We ran GFN1-xTB (tight binding) on SnSi4CGe4 (Cm) and found that its electronic density of states near the Fermi level (within about 0.4 eV) is 0.102 states/eV per atom.

When In₂GaAlAs₃P (Cm) is calculated with PBE0@PBE, the calculated Eg^dir is 1.873 eV.

We ran HSEsol on In₂AlP₂As(112̄0) (P3m1) (4.1 Å thick film) and found that its calculated Eg^dir is 2.685 eV.

We ran PBEsol on Ca4SnPbO8 (P2/m) and found that its conduction-band effective mass is 0.42 m0.